Simulation summary

Calculations on AlAgF6 (R-3) (-2% uniaxial strain along [0001]) with r2SCAN meta-GGA yield a length of lattice vector a of 4.946 Å, a unit-cell parameter c of 13.26 Å, a crystal density of 4.412 g/cm^3, a mean nearest-neighbour distance of 1.840 Å, a minimum first-shell coordination distance d_min of F of 1.805 Å and a d_max from F to its first coordination shell of 1.805 Å.

With rMS-RPBEl, we obtain for AgMoNb₂Ru₄ (P4/mmm) an average volume per atom of 15.3 Å³/atom.

Calculations on Mn₂S₄Ti (Cm) (under biaxial strain of +1.6% in the (001) plane) with PBEsol+DMFT yield a computed band gap of 0.22 eV.

Calculations on Ge₂Sb₄SeTe₇ (Pm) (+2.25% [010]/[001] shear strain) with GW (G₀W₀@HSE06) (remark: doubtful) yield a computed Eg (direct) of 0.491 eV.

With HSE06 hybrid DFT, we obtain for SnMgS2 (I-42d) an E_f of -0.76 eV atom⁻¹.

Calculations on CoRh (Pnma) with r2SCAN meta-GGA yield a length of lattice vector a of 4.607 Å, a b lattice parameter of 4.203 Å, a unit-cell parameter c of 5.203 Å, a crystal density of 10.67 g/cm^3 and a mean nearest-neighbour distance of 2.570 Å.

With SG4, we obtain for Ga₃Nb₄ (P6/mmm) an average volume per atom of 16.1 Å³/atom.

Calculations on Br₅Cs₂HfI (I4mm) with LAK (remark: doubtful) yield an effective mass of electrons of 1.55 m_0.

With N12, we obtain for CoGeTi (Pnma) (remark: doubtful: it includes the strain energy of another functional's geometry) an E_f of -0.79 eV atom⁻¹.

With rSCAN, we obtain for GeO₅Sr₃ (P4̄3m) a computed Eg (direct) of 2.829 eV.

Calculations on MoTaS4 (P-6m2) (-1.5% uniaxial strain along [0001], other dimensions held) with r²SCAN+rVV10 yield a N(E) within ~0.2 eV of EF of 0.390 states/eV per atom, an E_strain of 0.926 meV/atom and a uniaxial tensile stress (negative in compression) of -0.903 GPa.

Calculations on cubic perovskite CaO₃V with r²SCAN+rVV10 yield a N(E) within ~0.2 eV of EF of 0.303 states/eV per atom, a degree of spin polarisation around EF of 71.71 % and a largest local spin magnetic moment μ_spin of 0.823 μB.

With DFT (PBEsol), we obtain for AlNaTe₂ (I4̄2d) a static εr of 9.2.

With DFT (PBEsol), we obtain for Ag₂SbSe₄Sn (P2/m) an E_f of -0.24 eV atom⁻¹.

Calculations on Pd₃Pt₃V₂ (Fmmm) with WC (remark: doubtful: it includes the strain energy of another functional's geometry) yield an E_f of -0.37 eV atom⁻¹.

With ωB97X, we obtain for Ba₃C₃N₃Rh (P6₃/m) a computed band gap of 4.78 eV.

With HSE06 hybrid DFT, we obtain for La2AgAuO4 (P-1) (+1% uniaxial strain along [010]) an effective mass of electrons of 0.59 m_0.

Calculations on CoO₂Rb (P6₃/mmc) with AM05 yield an average volume per atom of 11.8 Å³/atom.

Calculations on Ba₄Hf₃O₁₀ (I4/mmm) with DFT (PBEsol) yield a lowest zone-center optical phonon frequency (negative if imaginary) of 49.75 1/cm.

Calculations on MoPtTi₂ (P4/mmm) with HSE06 hybrid DFT (remark: doubtful) yield a Fermi-surface average of vF of 4.709 10⁵ m/s.

Calculations on cubic CaSiO3 perovskite (Pm-3m) (-1.5% biaxial strain in the (001) plane) with AM05 yield an effective mass of electrons of 0.39 m_0.

With PET-OMAD-S (machine-learned potential), we obtain for PtPdCuGa (P4mm) (remark: without LO-TO splitting) an ω_max(Γ) of 218 1/cm.

Calculations on C4H6AuF6N2P (Pa-3) (-2% uniaxial strain along [110]) with rVV10 yield an effective mass of electrons of 1.80 m_0.

Calculations on CaGeSe2 (Fd-3m) with PET-OMat-S (machine-learned potential) (remark: without LO-TO splitting) yield an ω_max(Γ) of 223 1/cm.

Calculations on In₃O₆Sb (P2₁/m) with HSEsol yield a computed Eg (direct) of 1.954 eV.

Calculations on Al₂GaS₃ (C2/m) with HSE06+D3 yield an average volume per atom of 22.5 Å³/atom.

Calculations on C₂Si₃Sn (P3m1) (+1.5% (0001) biaxial strain, out-of-plane dimension fixed) with r2SCAN meta-GGA yield a computed band gap of 0.00 eV.

With HSE06 hybrid DFT, we obtain for BiP₂Sc₃ (P6₃/mmc) (ε_[0001] = -3%, uniaxial) (remark: doubtful: the average over energy may be far from the value at the Fermi level itself, and can even change the other way) a N(E) within ~0.4 eV of EF of 0.270 states/eV per atom.

Calculations on AlAu₂GaTi₂ (P4̄m2) with DFT (PBEsol) (remark: doubtful) yield a static εr of 28.8.

With AM05+U, we obtain for SrNiO3 (Pm-3m) a N(E) within ~0.2 eV of EF of 0.488 states/eV per atom.

Calculations on MnAlB (Cmmm) with HSE06 hybrid DFT yield an E_f of 0.15 eV atom⁻¹.

Calculations on alpha-tetrathiafulvalene (C6H4S4) (P21/c) (at 0.5 GPa) with HSE06+D3(BJ) yield a computed band gap of 2.11 eV.